Simulation summary

crystal & symmetry & case & theory & remark & result \\
\hline
LaY$_{4}$Cd$_{5}$ & P4/mmm & on the lattice of LaY4In5 & DFT (r2SCAN) & - & mean nearest-neighbour (NN) spacing 3.261 Å; average distance from the Cd site to the atoms in its nearest-neighbour shell 3.383 Å \\
PdCu$_{2}$F$_{5}$ & C2/m & on the lattice of PdAg2F5 & DFT (PBEsol) & - & mean nearest-neighbour (NN) spacing 1.925 Å \\
AgCuCd4 & C2/m & on the lattice of AgCuZn4 & DFT (r2SCAN) & - & mean nearest-neighbour (NN) spacing 2.599 Å; ⟨d$_{NN}$⟩ (Cd site, 12-fold coordination) 2.725 Å \\
Ca$_{3}$PClBr$_{2}$ & P4/mmm & on the lattice of Ca3AsClBr2 & hybrid DFT (HSE06) & - & mean nearest-neighbour (NN) spacing 2.925 Å; ⟨d$_{NN}$⟩ (P site, 6-fold coordination) 2.944 Å \\
Fe$_{2}$Al$_{3}$Ga & Fd$\bar{3}$m & on the lattice of Fe2Al3Si & DFT (r2SCAN) & - & mean nearest-neighbour (NN) spacing 2.393 Å; ⟨d$_{NN}$⟩ (Ga site, 12-fold coordination) 2.515 Å \\
Au$_{2}$Pb & Fm$\bar{3}$m & - & DFT (r2SCAN) & - & mean nearest-neighbour (NN) spacing 2.890 Å; a-axis length 6.673 Å; ⟨d$_{NN}$⟩ (Pb site, 8-fold coordination) 2.890 Å \\
ZnIn4As4S & R3m & on the lattice of ZnGa4As4S & hybrid DFT (HSE06) & - & mean nearest-neighbour (NN) spacing 2.415 Å; ⟨d$_{NN}$⟩ (In site, 4-fold coordination) 2.465 Å \\
C$_{2}$HgN$_{2}$Se$_{2}$ & C2/m & on the lattice of C2HgN2S2 & HSE06+D3 & - & mean nearest-neighbour (NN) spacing 1.538 Å; average distance from the Se site to the atoms in its nearest-neighbour shell 1.800 Å \\
V$_{10}$FeCo & I4/mmm & on the lattice of Nb10FeCo & DFT (r2SCAN) & doubtful & mean nearest-neighbour (NN) spacing 2.791 Å; average distance from the V site to the atoms in its nearest-neighbour shell 2.966 Å \\
LiScRhPt & F$\bar{4}$3m & on the lattice of MgScRhPt & DFT (r2SCAN) & - & mean nearest-neighbour (NN) spacing 2.750 Å; ⟨d$_{NN}$⟩ (Li site, 8-fold coordination) 2.750 Å \\
HfVSb & I4/mmm & +1% biaxial strain in the (110) plane, other dimensions held & DFT (r2SCAN) & - & mean nearest-neighbour (NN) spacing 2.815 Å; smallest first-neighbour distance of antimony 2.782 Å; longest center-to-vertex distance in the Sb coordination polyhedron 2.960 Å \\
Ta4IrMg3 & Pmmm & on the lattice of Ta4IrZn3 & DFT (r2SCAN) & - & mean nearest-neighbour (NN) spacing 2.776 Å; ⟨d$_{NN}$⟩ (Mg site, 12-fold coordination) 2.825 Å \\
Rh3Zn2Sb & P-3m1 & -2.4% uniaxial strain along [11-20], other dimensions held & DFT (r2SCAN) & - & mean nearest-neighbour (NN) spacing 2.578 Å; smallest first-neighbour distance of antimony 2.612 Å; longest center-to-vertex distance in the Sb coordination polyhedron 2.665 Å \\
Ca$_{2}$SnGeO$_{6}$ & I4/m & on the lattice of Ca2TiGeO6 & hybrid DFT (HSE06) & - & mean nearest-neighbour (NN) spacing 1.968 Å; ⟨d$_{NN}$⟩ (Sn site, 6-fold coordination) 1.998 Å \\
Au8In2SnPbSb4 & Cmmm & +1.5% shear strain between [100] and [010] & DFT (r2SCAN) & - & mean nearest-neighbour (NN) spacing 2.824 Å; smallest first-neighbour distance of indium 2.778 Å; longest center-to-vertex distance in the In coordination polyhedron 2.868 Å \\
Sn$_{6}$S$_{2}$PoTe$_{3}$ & C2/m & +2.25% uniaxial strain along [010], other dimensions held & DFT (r2SCAN) & - & mean nearest-neighbour (NN) spacing 2.920 Å; smallest first-neighbour distance of polonium 3.205 Å; longest center-to-vertex distance in the Po coordination polyhedron 3.215 Å \\
Zr$_{4}$AlCN$_{4}$ & Imm2 & on the lattice of Zr4CrCN4 & DFT (PBEsol) & - & mean nearest-neighbour (NN) spacing 2.208 Å; ⟨d$_{NN}$⟩ (Al site, 6-fold coordination) 2.191 Å \\
TaRh$_{3}$Co$_{3}$Al & Amm2 & +0.75% shear strain between [001] and [010] & DFT (r2SCAN) & - & mean nearest-neighbour (NN) spacing 2.554 Å; smallest first-neighbour distance of aluminum 2.557 Å; longest center-to-vertex distance in the Al coordination polyhedron 2.750 Å \\
V3Cr2 & R-3m & on the lattice of V3Mo2 & DFT (r2SCAN) & - & mean nearest-neighbour (NN) spacing 2.579 Å; ⟨d$_{NN}$⟩ (Cr site, 8-fold coordination) 2.611 Å \\
Cr4Mg & I4/m & on the lattice of Cr4Al & DFT (r2SCAN) & - & mean nearest-neighbour (NN) spacing 2.446 Å; ⟨d$_{NN}$⟩ (Mg site, 14-fold coordination) 2.678 Å \\
La2HfRh4Si3 & P-4m2 & on the lattice of La2HfRh4Ge3 & DFT (r2SCAN) & - & mean nearest-neighbour (NN) spacing 2.669 Å; average distance from the Si site to the atoms in its nearest-neighbour shell 2.523 Å \\
Cd$_{2}$LaRh & Cmcm & - & DFT (PBEsol) & doubtful & mean nearest-neighbour (NN) spacing 2.725 Å; c lattice constant 8.705 Å \\
La$_{3}$Cu$_{2}$Zn$_{4}$ & C2/m & +1.2% shear strain between [100] and [010] & DFT (r2SCAN) & - & mean nearest-neighbour (NN) spacing 2.780 Å; smallest first-neighbour distance of lanthanum 3.130 Å; longest center-to-vertex distance in the La coordination polyhedron 3.720 Å \\
Hf3Zr3PdSb2 & P-62m & +4.5% biaxial strain in the (0001) plane, other dimensions held & DFT (r2SCAN) & - & mean nearest-neighbour (NN) spacing 2.923 Å; smallest first-neighbour distance of zirconium 3.084 Å; longest center-to-vertex distance in the Zr coordination polyhedron 3.687 Å \\
tin(IV) sulfide & - & 2D sheet, +1.2% biaxial strain in its plane & DFT (r2SCAN) & - & mean nearest-neighbour (NN) spacing 2.587 Å; distance between the outermost atomic planes 2.895 Å; smallest first-neighbour distance of tin 2.587 Å; longest center-to-vertex distance in the Sn coordination polyhedron 2.587 Å \\
Rb4WO5 & I4 & on the lattice of Cs4WO5 & hybrid DFT (HSE06) & - & mean nearest-neighbour (NN) spacing 2.224 Å; ⟨d$_{NN}$⟩ (Rb site, 5-fold coordination) 2.999 Å \\
KAsH4 & C2 & on the lattice of RbAsH4 & DFT (PBEsol) & - & mean nearest-neighbour (NN) spacing 1.849 Å; ⟨d$_{NN}$⟩ (K site, 6-fold coordination) 2.823 Å \\
HfPd$_{4}$Al$_{3}$ & R$\bar{3}$m & -3% biaxial strain in the (0001) plane, other dimensions held & DFT (r2SCAN) & - & mean nearest-neighbour (NN) spacing 2.587 Å; smallest first-neighbour distance of hafnium 2.699 Å; longest center-to-vertex distance in the Hf coordination polyhedron 2.771 Å \\
Ni$_{3}$Ge$_{4}$ & R$\bar{3}$m & on the lattice of Ir3Ge4 & DFT (r2SCAN) & - & mean nearest-neighbour (NN) spacing 2.502 Å; ⟨d$_{NN}$⟩ (Ni site, 8-fold coordination) 2.578 Å \\
In3AlNP3 & Amm2 & on the lattice of Ga3AlNP3 & DFT (r2SCAN) & - & mean nearest-neighbour (NN) spacing 2.195 Å; ⟨d$_{NN}$⟩ (In site, 4-fold coordination) 2.337 Å \\
Li2CdSiS2Se2 & Cc & +1.5% biaxial strain in the (001) plane, other dimensions held & DFT (r2SCAN) & - & mean nearest-neighbour (NN) spacing 2.310 Å; smallest first-neighbour distance of lithium 2.413 Å; longest center-to-vertex distance in the Li coordination polyhedron 2.596 Å \\
Ga6Al2As5Sb3 & R3m & on the lattice of Ga6Al2P5Sb3 & DFT (r2SCAN) & - & mean nearest-neighbour (NN) spacing 2.439 Å; ⟨d$_{NN}$⟩ (As site, 4-fold coordination) 2.440 Å \\